{"formula": "the gas-phase ligand exchange Ir(acac)(CO)2 + Al(CH3)2Cl → IrCl(CO)2 + Al(acac)(CH3)2", "case": "acac: acetylacetonate", "xc": "transition-state theory with Eckart tunneling on ωB97M-V//ωB97X-D3(BJ)", "remark": "not checked against measurements; overstated, as the saddle lies below the reactants", "log10 of the ratio of reaction rate to collision rate at 100 °C in the high-pressure limit": -0.1, "log10 of the ratio of reaction rate to collision rate at 200 °C in the high-pressure limit": -1.0, "log10 of the ratio of reaction rate to collision rate at 300 °C in the high-pressure limit": -1.9, "log10 of the ratio of reaction rate to collision rate at 400 °C in the high-pressure limit": -2.5}
{"formula": "a-HfO2 slab with 6.7 surface OH per nm²", "case": "reaction O-H* + Hf(NMe2)4 → O-Hf(NMe2)3* + HNMe2 (Hf(NMe2)4 = tetrakis(dimethylamido)hafnium) at a full inhibitor layer of trimethoxy(propyl)silane (bound by Si(nPr)(OMe)3 + H* → SiC5H13O2* + CH4O; 2.5 per nm²), less one molecule per cell,, 1.19 nm² cell", "xc": "r²SCAN+rVV10", "remark": "not checked against measurements; one patch of a glass that a learned potential made; the top may be a constrained point on the way into the layer", "ETS relative to the separated reactants [eV]": -0.24, "ΔETS = ETS(with inhibitor) − ETS(without inhibitor), best site on each surface [eV]": 1.81}